First-principles data

| compound | symmetry | system | functional | remark | result |
|---|---|---|---|---|---|
| amorphous indium-gallium oxide (1:5 In:Ga) | - | metal with a share of the trapped electrons at an O vacancy holding one H (charge -1; with two electrons trapped on metals) | HSE06 ΔSCF on r2SCAN geometries | not checked against measurements; a learned potential made the glass; without the cell's charged background, about 0.2 eV higher per unit of positive charge; some sites may ionize in a larger cell; some sites aren't minima in HSE06; some sites include a lasting rearrangement of the glass; most sites are probably less stable than at charge +1 | Ga 2p ⟨ΔE_b⟩ over 42 Ga sites (zero at the mean Ga binding energy of the film without defects) -0.65 eV; Ga 2p XPS binding-energy shift from the element's average in the defect-free film (lowest of 42 sites occupied by Ga) -1.60 eV; ΔBE(Ga 2p) relative to the Ga mean in the defect-free film (max of 42 Ga sites) -0.19 eV; mean Ga 2p core-level binding-energy shift over the 25 sites bonded to 3 O (relative to the Ga mean in the defect-free film) -0.67 eV; relative Ga 2p binding energy (Ga mean in the defect-free film set to zero), mean across the 9 sites with 3 O + 1 H coordination -0.68 eV; mean Ga 2p core-level binding-energy shift over the 6 sites bonded to 4 O (relative to the Ga mean in the defect-free film) -0.58 eV |
| chlorine incorporated in place of oxygen in an amorphous Ga-Zn-O network (Ga-to-Zn ratio of 1 to 1) | - | in place of an O atom that had two Ga neighbors at 1.85 and 1.89 Å and one Zn neighbor at 1.97 Å | HISS | a learned potential made the glass; not checked against measurements; one site in one model; one of its charges may have a lower form; includes a lasting rearrangement of the glass | E_CBM - E(+1/-1) 0.02 eV |
| titanium(III) nitride | Fm3̄m | substitutional iridium on the nitrogen site, element-rich limits at μ_i = μ_i(pure element) or where a vacancy formation energy reaches zero, other compounds neglected | RPBE on r2SCAN geometries | not checked against measurements | solution energy of Ir under Ti-rich conditions, relative to bulk Ir 4.79 eV; solution energy of Ir under N-rich conditions, relative to bulk Ir 6.55 eV |
| orthorhombic Pmc2₁ MgZnO₂ with Hf at 1.3×10²¹ cm⁻³ on 6.25% of Mg sites | - | ordered alloy, periodically repeated neutral dopants, lattice constants fixed at the undoped r2SCAN values, no SOC | HSE06 on r2SCAN geometries | this method missed its lab check | Burstein–Moss shift of the undoped host at the same electron concentration in the rigid-band approximation 1.617 eV; electron optical mass (pristine host, rigid-band model, same carrier concentration) 0.575 mₑ; unscreened Drude plasma frequency of the pure host with equivalent rigid-band electron doping 2.52 eV |
| Ti₂AlC | P6₃/mmc | one F atom captured by the C monovacancy, F adjacent to 6 Ti | DFT (r2SCAN) | - | closest F-Ti contact 2.21 Å; distance from F to the nearest ideal C lattice site (vacant) 0.00 Å |
| anatase TiO2 with 1 Y for Ti and 1 P for Ti in 16 formula units | - | lowest arrangement found, stress-free, space group Pm, the ideal anatase cell's axes a ≤ b, single domain at 0 K and fixed strain | DFT (LDA) | the same calculation in r2SCAN+rVV10 missed its lab check; the cell is polar, so this may be a frozen ferroelectric's response | large-signal permittivity along a over ±1 MV/cm 53.6; field-induced polarization along a at 1 MV/cm 4.66 μC cm⁻²; stored energy density ∫E dP from 0 to 1 MV/cm along a 2.22 J/cm³ |
| reaction Ni(iPr-dad)* → Ni* + iPr-dad* on Al-terminated NiAl(100) | - | iPr-dad: 1,4-diisopropyl-1,4-diazabutadiene | rev-vdW-DF2 | this method missed its lab check; the saddle has no imaginary mode on a rigid slab; the barrier may be too low, as DFT didn't follow the whole path; an earlier saddle may be higher | energy barrier for the surface reaction from the adsorbed initial state 0.77 eV |
| defect-free freestanding 1H-WSe₂ monolayer with one Ar atom on it | - | - | r2SCAN+rVV10 | r2SCAN+rVV10 missed its lab check on the few such cases measured | physisorption energy E_phys (negative if exothermic) -0.096 eV |
| GaSe 5-layer slab, AbbA/BccB/CaaC/AbbA/BccB stacking | - | registry given bottom first, anions in caps | optB86b-vdW | not checked against measurements; sensitive to the choice of valence shells | interlayer binding energy per van der Waals gap 18.74 meV/Å² |
| gallium mononitride | - | arsenic-iron pair (As(N)–Fe(Ga)), charge +1, spin 2, about C3v symmetry, nucleus: Fe with 3 N at 1.91 Å and 1 As at 2.30 Å, part of the defect and with the most spin | hybrid DFT (HSE06) | transition-metal guests' couplings missed their lab check; may be spin-contaminated; the orbital term is left out, and may be large | isotropic ⁵⁷Fe hyperfine coupling constant A_iso -10.7 MHz; iron-57 axial hyperfine constant (A∥ − A_iso)/2 -2.90 MHz |
| gaseous SeH | - | name: selenium monohydride | binary-encounter-Bethe (BEB) theory on G0W0 levels//ωB97X-D3(BJ) | not checked against measurements | k_ion (Maxwellian electrons, k_BT = 2 eV) 2.4e-16 m³/s; k_ion (Maxwellian electrons, k_BT = 3 eV) 1.7e-15 m³/s; k_ion (Maxwellian electrons, k_BT = 5 eV) 9.8e-15 m³/s; k_ion (Maxwellian electrons, k_BT = 10 eV) 4.3e-14 m³/s |
| β-trisilicon tetranitride | - | substitutional silver on the silicon site, charge -1, spin 1, about Cs symmetry, nucleus: Si with 4 N at 1.69 to 1.74 Å, 3.19 Å from the atom with the most spin, mean of 2 alike | DD-PBE0 on HSE06 geometries | the isotropic part lacks core polarization | ²⁹Si isotropic hyperfine coupling constant 6.46 MHz; ²⁹Si dipolar hyperfine coupling T (A∥ = a_iso + 2T) -0.82 MHz |
| aqueous cleavage of the Si-Si bond of Si(OH)-Si at a corner of a ten-atom cage cut from silicon and capped with H, as on a (111) face (a cluster model of silicon) by acid hydrolysis with H3O⁺ | - | direct reaction in 1 M etchant without forming an adduct, 3 extra explicit solvent waters | ωB97M-V/C-PCM//B3LYP-D4 | this method missed its lab check; probably too high, as the hydronium must stay beside the bond | ΔG‡ at 25 °C (maximum rise in G from the reactants or any prior minimum) 176.5 kJ mol⁻¹; log10 of the Eyring rate constant per bond (s⁻¹) at 25 °C and 1 M etchant -18.1 |
| the aqueous cleavage of the Si-O bond of Si(OSiH3)3-OSiH3 (a cluster model of SiO2) by OH⁻ with N(CH3)4⁺ | - | 3 further explicit waters, etchant at 1 mol/L, its parts already together, associative path | ωB97M-V/C-PCM//B3LYP-D4 | this method missed its lab check | free energy of the pre-reaction complex with respect to the isolated reactants at 25 °C 38.6 kJ mol⁻¹; first transition-state free energy referenced to the reactants at infinite separation (silicon–oxygen bond formation, 25 °C) 48.3 kJ mol⁻¹; relative Gibbs energy of the intermediate adduct (25 °C, separated reactants taken as zero) -9.1 kJ mol⁻¹; ΔG‡(TS2) with respect to the separated reactants for Si–O bond scission at 25 °C 18.3 kJ mol⁻¹; ΔG_PC relative to isolated reactants (T = 25 °C) -22.1 kJ mol⁻¹ |
| the reaction cyclo[CH2CH2CH2CHCHCH]* → chd* + H* on Mo/Si-terminated tetragonal MoSi2(110) | - | chd: 1,3-cyclohexadiene | optB88-vdW//rev-vdW-DF2 | the same calculation in rev-vdW-DF2 missed its lab check | energy barrier for the surface reaction from the adsorbed initial state 0.47 eV |
| HfO₂(001) (monoclinic, hydroxylated, 7.6 bridging OH/nm²) | - | band of the O-H stretch of hydrogen-bonded OH bonded to two Hf (the higher in wavenumber of 2 such; one mode per cell) at the reacting site after the step O-H* + MoO2Cl2 → O-MoO2Cl* + HCl, in-plane cell area of 1.1 nm² | rev-vdW-DF2 | such values missed their lab check in r2SCAN+rVV10; the product may have lower forms | band position (harmonic approximation) 3152 1/cm |
| La-Nb co-doped m-ZrO₂ (P21/c), 6.25 cat% La and 6.25 cat% Nb | - | in-plane cell vectors of the polar phase's (001) plane scaled by -2% biaxial strain, own orientation of lowest energy, one special quasi-random Zr₂₈La₂Nb₂O₆₄ cell | HSE06 on r2SCAN+rVV10 geometries | not checked against measurements | ΔE_HOMO relative to the polar Pca2_1 film, aligned at the anions -0.11 eV; conduction band minimum relative to that of the polar Pca21 film (aligned at the anions) -0.08 eV |
| (CH₃)₂NNH₂* → N(CH₃)₂* + NH₂* on CH₂CHCH₂-precovered Rh(111) (3.0 CH₂CHCH₂/nm²) | - | in-plane cell area 1.01 nm² | RPBE//rev-vdW-DF2 | - | transition-state energy relative to that on the clean surface, both referenced to the gas phase 1.47 eV |
| Mg at the Ta-terminated Cu(111)/B1-TaN(111) coincidence interface | - | on the highest-compression Cu site, 1 solute per 0.72 nm², 13:9 surface-cell ratio, 13.9° in-plane rotation, TaN under -2.3% and -2.3% strain | DFT (r2SCAN) | not checked against measurements; an idealized interface, with no sites tried inside the TaN; the partner has distorted | energy of the segregated solute minus that of the solute on a substitutional site in bulk Cu 0.59 eV |
| β-gallium sesquioxide | C2/m | substitutional bismuth on the gallium site, Ga site with O coordination number 6 and average bond distance 2.00 Å, supercell moment 0 μB for charge +2, 1 μB for charge +1 | HISS + one-dimensional multiphonon theory with HSE06 coupling | from an extrapolated curve; such values missed their lab check badly, and real capture can be far faster | σ_n(T = 300 K) for direct multiphonon capture of an electron at a defect of charge +2 2.7e-15 cm² |
| subsurface interstitial O under the Ni-terminated δ-Ni2Si(100) surface | - | axes b < a < c, 1.9 O atoms/nm², most stable site 2.15 to 4.3 Å deep | rev-vdW-DF2 | this method missed its lab check on pure metals | energy relative to the O adatom 2.58 eV |
| monoclinic HfO2(010) between TiN(001) electrodes with 7.5 more O per nm² | - | N atom (bonded to 4 Ti at 1.97 to 2.21 Å; 2.4 Å from the defect's centre; 0.5 Å into the electrode from the electrode's outer plane) at interstitial F (0.6 Å outside the electrode's outer plane) in a stack | DFT (r2SCAN) | one small model of the interface; includes a wider rearrangement of the stack; atoms move off their sites | Bader charge on N in the ground state -1.43 e |
| protolytic elimination of HCl from WO(NH₂)₃Cl + NH₃ to form WO(NH₂)₄ in the gas phase | - | - | transition-state theory with Eckart tunneling on r2SCAN-D4//ωB97X-D3(BJ) | the same calculation in ωB97M-V missed its lab check on rates | log₁₀ of the rate coefficient in cm³ molecule⁻¹ s⁻¹ at 100 °C in the high-pressure limit -23.0; log₁₀ of the rate coefficient in cm³ molecule⁻¹ s⁻¹ at 200 °C in the high-pressure limit -20.1; log₁₀ of the rate coefficient in cm³ molecule⁻¹ s⁻¹ at 300 °C in the high-pressure limit -18.3; log₁₀ of the rate coefficient in cm³ molecule⁻¹ s⁻¹ at 400 °C in the high-pressure limit -17.3 |
| germanium | - | aluminum-phosphorus pair (Al(Ge)–P(Ge)), most stable configuration of each charge state | DD-r2SCAN | - | relaxation volume of the defect with charge 0 -2.7 Å^3; biaxial strain coefficient of the formation energy, (001) plane, tensile strain positive, charge state q = 0 16 meV/%; minimum ∂E_form/∂ε over orientations, uniaxial tension along [110] with lateral relaxation, charge state 0 6 meV/%; rate of change of the formation energy with uniaxial-stress tensile strain along [110], q = 0, highest value over orientations 9 meV/% |